Crystal; Symmetry; System; Functional; Volume [Å³/atom]
cubic Li1 Lu1 Ni1 Pb1; F4̄3m, no. 216; +1.5% isotropic strain within the (001) plane; MS-B86bl; 17.7
orthorhombic Ag3 Ba2 Ga3 Sr1 Y3; Imm2, no. 44; -; SevenNet-0 (machine-learned potential); 28.2
tetragonal Co1 Ni1 Pt1 Ru3; P4mm, no. 99; -; AM05; 12.6
HfNbO4; P-421m; -; DFT-r2SCAN; 12.2
tetragonal Co3 Fe1 Mn1 Ni3; P4mm, no. 99; -; MEAM (force field); 11.2
Ni2Ir4GaAl; P4/mmm; -; MACE-MPA-0 (machine-learned potential); 13.3
orthorhombic C4 O1 Zr5; Immm, no. 71; -; DFT (LDA); 12.4
tetragonal Co1 Cu1 Ti4; P4/mmm, no. 123; -; PET-OMat-S (machine-learned potential); 14.9